| Formula | Space group | Method | Remark | Direct absorption onset at α = 1 μm⁻¹ [eV] | Calculated optical absorption onset relative to Eg [eV] | Direct absorption onset at α = 10 μm⁻¹ [eV] | α_direct at λ = 589 nm [per μm] | Theoretical maximum power conversion efficiency of a 0.5 μm thick solar cell from direct absorption [%] |
|---|---|---|---|---|---|---|---|---|
| RbNdSeS | R3m, rhombohedral | r2SCAN+rVV10 shifted to the HSE06 gap | 4f levels left out | 3.37 | 0.56 | 3.49 | 0.00 | 1.5 |
| CeZr₂GeO₈ | I-42m, tetragonal | r2SCAN shifted to the HSE06 gap | - | 3.54 | 0.05 | 3.68 | 0.00 | 1.1 |
| C₈H₆N₃NaO₂ | C2/c, monoclinic | r2SCAN+rVV10 shifted to the HSE06 gap | - | 4.24 | 0.18 | 4.28 | 0.00 | 0.0 |
| Bi₂(O₂)F₆ | P2₁/c, monoclinic | r2SCAN shifted to the HSE06 gap | - | 4.37 | 0.13 | 6.92 | 0.00 | 0.0 |
| high-temperature monoclinic BiPO₄ | - | r2SCAN shifted to the HSE06 gap | - | 5.66 | 0.37 | 5.79 | 0.00 | 0.0 |
| matlockite-type CaHCl | - | r2SCAN shifted to the HSE06 gap | - | 5.01 | 0.03 | 5.94 | 0.00 | 0.0 |
| ordered Cs₁.₅K₀.₅CdBr₄ | P-3m1, trigonal | r2SCAN+rVV10 shifted to the HSE06 gap | - | 4.69 | 0.02 | 5.36 | 0.00 | 0.0 |
| Ca3SiO4Cl2 | P21/c | r2SCAN shifted to the HSE06 gap | - | 6.75 | 0.66 | 7.62 | 0.00 | 0.0 |
| TbVO4 | I41/amd | r2SCAN shifted to the HSE06 gap | 4f levels left out | 4.84 | 0.34 | 5.24 | 0.00 | 0.0 |
| PbMgMnBr₆ | P-31c, trigonal | r2SCAN+U+rVV10 shifted to the HSE06 gap | - | 4.08 | 0.08 | 4.30 | 0.00 | 0.0 |
| Sn(BF4)F | Cc | r2SCAN+rVV10 shifted to the HSE06 gap | - | 6.10 | 0.24 | 6.16 | 0.00 | 0.0 |
| CaAl₂Se₄ | Cccm, orthorhombic | r2SCAN+rVV10 shifted to the HSE06 gap | - | 4.28 | 0.39 | 4.67 | 0.00 | 0.0 |
| K2CdSnCl6 | R3 | r2SCAN+rVV10 shifted to the HSE06 gap | - | 3.73 | 0.54 | 3.75 | 0.00 | 0.4 |
| C₂₄H₄₆Cl₂P₂Pd | P-1, triclinic | r2SCAN+rVV10 shifted to the HSE06 gap | - | 4.36 | 0.51 | 4.46 | 0.00 | 0.0 |
| Ti(SeO₃)₂ | R3, rhombohedral | r2SCAN+rVV10 shifted to the HSE06 gap | - | 4.15 | 0.36 | 4.40 | 0.00 | 0.0 |
| KNbO(SeO₃)₂ | Cmc2₁, orthorhombic | r2SCAN+rVV10 shifted to the HSE06 gap | - | 4.46 | 0.04 | 4.88 | 0.00 | 0.0 |